DFT results

r2SCAN run on AsP₂Ru₃Sc₃ in P6̄2m, No. 189 finished: interband part of Im ε(ω) at a photon energy of 0.5 eV = 5.8, interband part of Im ε(ω) at a photon energy of 0.75 eV = 10, interband part of Im ε(ω) at a photon energy of 1 eV = 23, interband part of Im ε(ω) at a photon energy of 1.25 eV = 15, interband part of Im ε(ω) at a photon energy of 1.5 eV = 15, interband part of Im ε(ω) at a photon energy of 2 eV = 20
r2SCAN run on Ca₃InRh₈ in R3m, No. 160 finished: interband part of Im ε(ω) at a photon energy of 3 eV = 10, interband part of Im ε(ω) at a photon energy of 5 eV = 6.1
r2SCAN run on Ti4MnBe3 in P4/mmm finished: interband part of Im ε(ω) at a photon energy of 3 eV = 24, interband part of Im ε(ω) at a photon energy of 5 eV = 6.4
r2SCAN run on CdNi₄Th in F4̄3m, No. 216 finished: interband part of Im ε(ω) at a photon energy of 3 eV = 13, interband part of Im ε(ω) at a photon energy of 5 eV = 12
r2SCAN run on Si₅Y₆ in Ibam, No. 72 finished: interband part of Im ε(ω) at a photon energy of 3 eV = 12, interband part of Im ε(ω) at a photon energy of 5 eV = 8.4
r2SCAN run on Zn2InGa6 in P4/mmm finished: interband part of Im ε(ω) at a photon energy of 3 eV = 5.5, interband part of Im ε(ω) at a photon energy of 5 eV = 1.4
r2SCAN run on HfNi2Si2 in I4/mmm finished: interband part of Im ε(ω) at a photon energy of 0.5 eV = 43, interband part of Im ε(ω) at a photon energy of 0.75 eV = 24, interband part of Im ε(ω) at a photon energy of 1 eV = 16, interband part of Im ε(ω) at a photon energy of 1.25 eV = 14, interband part of Im ε(ω) at a photon energy of 1.5 eV = 11, interband part of Im ε(ω) at a photon energy of 2 eV = 13
r2SCAN run on Pd8Zn3As2 in Cmmm finished: interband part of Im ε(ω) at a photon energy of 0.5 eV = 94, interband part of Im ε(ω) at a photon energy of 0.75 eV = 61, interband part of Im ε(ω) at a photon energy of 1 eV = 48, interband part of Im ε(ω) at a photon energy of 1.25 eV = 35, interband part of Im ε(ω) at a photon energy of 1.5 eV = 26, interband part of Im ε(ω) at a photon energy of 2 eV = 16
r2SCAN run on CaIr₂TaV in I4̄m2, No. 119 finished: interband part of Im ε(ω) at a photon energy of 3 eV = 9.9, interband part of Im ε(ω) at a photon energy of 5 eV = 14
r2SCAN run on Al₂Ge₂Sr₃ in C2/m, No. 12 finished: interband part of Im ε(ω) at a photon energy of 3 eV = 12, interband part of Im ε(ω) at a photon energy of 5 eV = 5.5
r2SCAN run on Cu₅Pt₃ in C2/m, No. 12 finished: interband part of Im ε(ω) at a photon energy of 3 eV = 11, interband part of Im ε(ω) at a photon energy of 5 eV = 4.9
r2SCAN run on AgLa₂PtZn in P2₁/m, No. 11 finished: interband part of Im ε(ω) at a photon energy of 3 eV = 9.8, interband part of Im ε(ω) at a photon energy of 5 eV = 7.0